Q: What does r²SCAN give for ZnSiO3 ilmenite (remark: without LO-TO splitting)?
A: The highest-frequency Γ mode without LO–TO splitting is 794 cm^-1.

Q: What does EAM (force field) give for Cu3Au-type PdAu3 (remark: without LO-TO splitting)?
A: The highest-frequency Γ mode without LO–TO splitting is 146 cm^-1.

Q: What does PET-OMat-S (machine-learned potential) give for Nb2WVO8 [Pmmm] (remark: doubtful: it relaxed to a cell whose proportions differ from the given one's by over 8%; without LO-TO splitting)?
A: The highest-frequency Γ mode without LO–TO splitting is 688 cm^-1.

Task: estimate the MEAM (force field) result for L12 MnNi3 [Pm-3m] (remark: without LO-TO splitting).
Answer: highest-frequency Γ mode without LO–TO splitting 318 cm^-1

Q: What does PBE+D3(BJ) give for Li2InSb [P4/mmm] (remark: without LO-TO splitting)?
A: The highest-frequency Γ mode without LO–TO splitting is 294 cm^-1.

Q: What does r²SCAN give for ordered Cd0.25Zn0.75S [P3m1] (remark: without LO-TO splitting)?
A: The highest-frequency Γ mode without LO–TO splitting is 344 cm^-1.

Task: estimate the PET-OMAD-S (machine-learned potential) result for Sn2CGe [P-4m2] (remark: without LO-TO splitting).
Answer: highest-frequency Γ mode without LO–TO splitting 508 cm^-1

Q: What does SevenNet-l3i5 (machine-learned potential) give for Na3In2F5 [I4/mmm] (remark: without LO-TO splitting)?
A: The highest-frequency Γ mode without LO–TO splitting is 380 cm^-1.